When MoPd5Te in P4/mmm is calculated with DFT (PBEsol), the electronic density of states near the Fermi level (within about 0.4 eV) is 0.893 states/eV per atom.
When the Co-Ni-Cu compound CoNiCu6 in P4/mmm is calculated with DFT (PBEsol), the magnetization M is 0.2 μB/atom.
We ran PET-OMat-S (machine-learned potential) on the La-Ru-Zn compound La3Ru2Zn4 in C2/m and found that its VRH shear modulus G is 20.11 GPa, its modulus of elasticity (Hill average) is 54.33 GPa, its Voigt-Reuss-Hill Poisson ratio ν_VRH is 0.351, its longitudinal sound velocity vl (polycrystalline) is 3.463 km s⁻¹, its polycrystalline transverse sound velocity is 1.661 km s⁻¹ and its elastic-constant Debye temperature TD is 197.6 K.
When ZrTiGe2O8 in I-4 is calculated with hybrid DFT (HSE06), the theoretical minimum direct energy gap is 4.443 eV.
We ran DFT (PBEsol) on zirconium tantalum germanide (Zr3TaGe2) in P-3m1 and found that its E_f is -0.5 eV atom⁻¹.
When BaPb3O4 in Cmmm is calculated with MACE-MPA-0 (machine-learned potential), the frequency of the lowest Γ-point optical mode (negative values denote imaginary frequencies) is -238.5 cm⁻¹.
When scandium uranium cobalt germanide (Sc3UCo6Ge2) in P3m1 is calculated with r2SCAN+SOC, the electronic density of states near the Fermi level (within about 0.4 eV) is 0.996 states/eV per atom.
When SrTiP2O8 in C2/c is calculated with DFT (r2SCAN), the E_f is -3.0 eV atom⁻¹.
When indium zirconium bromide (In2ZrBr6) in P-31m (pressure: 3 GPa) is calculated with HSEsol, the theoretical minimum direct energy gap is 1.560 eV.
When magnesium tin chloride (MgSnCl6) in R-3 is calculated with DFT (r2SCAN), the electron effective mass is 0.78 mₑ.
When Cr2Se3 in P-31c (+1% biaxial strain in the (0001) plane) is calculated with DFT (PBEsol), the theoretical electronic band gap is 0.0 eV.
We ran DFT (PBEsol) on the Mo-Ni compound Mo5Ni2 in C2/m and found that its electronic density of states near the Fermi level (within about 0.2 eV) is 0.827 states/eV per atom.
We ran PET-OMat-S (machine-learned potential) on niobium cobalt tin antimonide (Nb8Co4SnSb3) in Cm and found that its average volume per atom is 18 Å³/atom.
When Ta2NbAl5 in I4/mmm is calculated with TM, the average volume per atom is 16 Å³/atom.
We ran hybrid DFT (HSE06) on aluminum selenide (AlSe) in I4/mmm (lattice fixed to that of InSe) and found that its theoretical minimum direct energy gap is 1.145 eV.
When magnesium cadmium zinc selenide (MgCdZnSe3) in P63mc is calculated with DFT (r2SCAN), the electron effective mass is 0.14 mₑ.